Computed values

Within a dielectric-dependent hybrid + SOC, the LaGa$_{x}$Sc$_{1-x}$O$_{3}$ (x = 0.75)/silver tantalate heterojunction on SrHf$_{0.5}$Ge$_{0.5}$O$_{3}$(001) is found to have a valence band step from the second layer to the first layer of -0.656 eV, a theoretical band gap of the first layer of 6.44 eV and a theoretical band gap of the second layer of 3.29 eV.
copper(001) in contact with baddeleyite-structured zirconia(111) was studied in r2SCAN+rVV10 (remark: this method failed a lab check: a work of adhesion's change between two substrates), where its W$_{sep}$ equals 1.09 J/m^2, its interfacial work of adhesion (bounded above by 2γ of the metal) equals 1.09 J/m^2 and its angle of contact equals 117 °. Measurements on Cu on ZrO2 find a work of adhesion of 0.65 J/m² (liquid metal).
the Mo$_{x}$W$_{1-x}$Se$_{2}$ (x = 0.25)/ZrSSe vdW heterojunction was studied in HSE06 with r2SCAN's spin-orbit shift, where its theoretical band gap of the bottom layer equals 1.38 eV and its theoretical band gap of the top layer equals 1.74 eV.
Within r2SCAN+rVV10, Ba$_{3}$Nb$_{2}$O$_{8}$(0001) [R$\bar{3}$m]/lanthanum oxyselenide (0001) [P$\bar{3}$m1], lattice match 2 is found to have a W$_{sep}$ of 0.584 J/m^2, a shortest film–substrate distance of 2.43 Å and an interface dipole potential step ΔV of -2.04 eV.
Within r2SCAN+rVV10 with HSE06 band edges, CaO$_{2}$H$_{2}$(0001) [P$\bar{3}$m1] with a gold(111) [Fm$\bar{3}$m] overlayer (remark: this method failed a lab check: a barrier's change between two metals on one substrate) is found to have a Φ$_{Bn}$ of 4.57 eV and a Φ$_{Bp}$ of 1.57 eV.
Within r2SCAN, the Sc-Ir compound Sc$_{11}$Ir$_{4}$ (#225) is found to have a bulk modulus B of 107 GPa.
the Pt host with Cu solute at T = 650 K was studied in r2SCAN, where its grain boundary segregation free energy equals 0.100 eV, its segregation energy at the most favorable site equals -0.037 eV and its volume change per solute atom equals -3.27 Å^3.
SrS$_{3}$ (strontium sulfide) (#7) was studied in r2SCAN, where its theoretical band gap E$_{g}$ equals 1.50 eV.
Within r2SCAN+rVV10 with HSE06 band edges, a neodymium orthoborate (101) [Pnma]/calcium oxide (100) [Fm$\bar{3}$m] junction (remark: 4f levels left out) is found to have a valence band step from the substrate to the film of -1.43 eV and a conduction band step from the substrate to the film of -0.322 eV.
Within r2SCAN+rVV10, ZnH$_{4}$C$_{4}$O$_{4}$ (#15) is found to have a D$_{calc}$ of 2.47 g/cm3, an energy above the lowest-energy combination of other phases of 113 meV/atom and a cohesive energy of the solid of 4.92 eV/atom.
Within r2SCAN+rVV10 with HSE06 band edges, the platinum diselenide/tin disulfide vdW heterojunction (remark: this method failed a lab check: barrier for holes) is found to have a valence band step from the top layer to the bottom layer of -1.53 eV.
Within r2SCAN+rVV10, manganese aluminum (101) [P4/mmm]/tungsten carbide (10$\bar{1}$0) [P$\bar{6}$m2] is found to have a W$_{sep}$ of 4.45 J/m^2, a shortest film–substrate distance of 1.88 Å and a Φ(film) − Φ(substrate) of -0.697 eV.
Within HSE06 + SOC, the In$_{0.375}$Ga$_{0.625}$As$_{0.6875}$Sb$_{0.3125}$/In$_{x}$Al$_{1-x}$Sb (x = 0.125) heterojunction on InAs(001) is found to have a conduction band step from the first layer to the second layer of 1.09 eV, a valence band step from the second layer to the first layer of 0.0403 eV, a theoretical band gap of the first layer of 0.188 eV and a theoretical band gap of the second layer of 1.32 eV.
Within r2SCAN+rVV10, AlInP$_{2}$(100) [P$\bar{4}$m2] [zincblende (110)]/sodium selenide (111) [Fm$\bar{3}$m], lattice match 2 is found to have a W$_{sep}$ of 0.422 J/m^2, a shortest film–substrate distance of 2.58 Å and an interface dipole potential step ΔV of 2.38 eV.
Within r2SCAN+rVV10 with HSE06 band edges, Im-3m Ta(100) on Fm-3m BaS(100) (remark: this method failed a lab check: a barrier's change between two metals on one substrate) is found to have a Φ$_{Bn}$ of 0.132 eV and a Φ$_{Bp}$ of 2.93 eV.
Within r2SCAN+rVV10, Fm-3m Co2FeGa(110) on Pnma PrScO3(100) (remark: this method failed a lab check: work of separation) is found to have a W$_{sep}$ of 1.50 J/m^2.
molybdenum disilicide (001) [I4/mmm]/HZO(001) [P$\bar{1}$] [baddeleyite (001)], lattice match 2 was studied in r2SCAN+rVV10, where its shortest film–substrate distance equals 1.70 Å and its interface dipole potential step ΔV equals 0.731 eV.
Within r2SCAN+rVV10, platinum(111) [Fm$\bar{3}$m]/germanium dioxide (10$\bar{1}$0) [P3$_{1}$21], lattice match 2 is found to have a shortest film–substrate distance of 1.98 Å.
Within r2SCAN+rVV10 with HSE06 band edges, CaCd$_{2}$P$_{2}$(10$\bar{1}$1) [P$\bar{3}$m1] with a tungsten carbide (11$\bar{2}$0) [P$\bar{6}$m2] overlayer, lattice match 4 (remark: this method failed a lab check: a barrier's change between two metals on one substrate) is found to have a Φ$_{Bn}$ of 0.841 eV and a Φ$_{Bp}$ of 0.777 eV.
Within r2SCAN, a LaNi/a-Al$_{2}$O$_{3}$ gate stack (remark: a learned potential made the glass) is found to have a vacuum WF of the gate electrode with the dielectric removed of 2.57 eV and an unrelaxed interfacial separation energy per unit area of 2.63 J/m^2.
Within r2SCAN, UCuAs$_{2}$ (uranium copper arsenide) (#129) is found to have a cell volume per atom of 19.0 Å³/atom.
Mo0.5W0.5Te2 on HfSe2 was studied in HSE06 with r2SCAN's spin-orbit shift, where its theoretical band gap of the bottom layer equals 1.13 eV and its theoretical band gap of the top layer equals 1.29 eV.
thallium on a gallium arsenide (001) substrate was studied in r2SCAN with HSE06 band edges (remark: this method failed a lab check: a barrier's change between two contacts on one III–V crystal; this method failed a lab check: a barrier's change between two nitrides or other such compounds on Si or Ge), where its Φ$_{Bn}$ equals 0.824 eV and its Φ$_{Bp}$ equals 0.401 eV.
Within HSE06 + SOC, the In$_{0.25}$Al$_{0.3125}$Ga$_{0.4375}$As/In$_{0.5625}$Al$_{0.4375}$As$_{0.75}$P$_{0.25}$ heterojunction on InP(001) is found to have a conduction band step from the first layer to the second layer of 0.126 eV, a valence band step from the second layer to the first layer of 0.244 eV, a theoretical band gap of the first layer of 1.11 eV and a theoretical band gap of the second layer of 1.48 eV.
Within r2SCAN+rVV10, zirconium carbide (100) [Fm$\bar{3}$m]/copper(100) [Fm$\bar{3}$m] is found to have a W$_{sep}$ of 2.49 J/m^2, a shortest film–substrate distance of 2.02 Å and a Φ(film) − Φ(substrate) of -0.469 eV.
niobium(110) in contact with yttrium fluoride (001) was studied in r2SCAN+rVV10 with HSE06 band edges, where its Φ$_{Bn}$ equals 3.34 eV.
Within r2SCAN+rVV10, vanadium nitride (100) [Fm$\bar{3}$m]/InGaP$_{2}$(001) [P$\bar{4}$m2] [zincblende (100)] (remark: this method failed a lab check: work of separation) is found to have a W$_{sep}$ of 1.06 J/m^2.
Within r2SCAN+rVV10, lithium hydride (100) [Fm$\bar{3}$m]/barium stannate (100) [Pm$\bar{3}$m] is found to have a W$_{sep}$ of 1.75 J/m^2, a shortest film–substrate distance of 1.95 Å and an interface dipole potential step ΔV of -0.583 eV.
an yttrium pyrogermanate (100) [P4$_{3}$2$_{1}$2]/lanthanum oxyselenide (0001) [P$\bar{3}$m1] junction was studied in r2SCAN+rVV10 with HSE06 band edges, where its valence band step from the substrate to the film equals -2.89 eV and its conduction band step from the substrate to the film equals -0.316 eV.
molybdenum monocarbide (10$\bar{1}$0) [P$\bar{6}$m2]/ruthenium(10$\bar{1}$0) [P6$_{3}$/mmc] was studied in r2SCAN+rVV10, where its W$_{sep}$ equals 5.43 J/m^2, its shortest film–substrate distance equals 2.09 Å and its Φ(film) − Φ(substrate) equals 0.846 eV.
a silver zinc tin sulfide (001) [I$\bar{4}$2m]/lanthanum copper oxyselenide (102) [P4/nmm] junction was studied in r2SCAN+rVV10 with HSE06 band edges, where its valence band step from the substrate to the film equals -0.607 eV and its conduction band step from the substrate to the film equals -1.91 eV.
a lithium telluride (111) [Fm$\bar{3}$m]/lanthanum oxytelluride (103) [I4/mmm] junction was studied in r2SCAN+rVV10 with HSE06 band edges, where its valence band step from the substrate to the film equals -0.531 eV and its conduction band step from the substrate to the film equals -0.228 eV.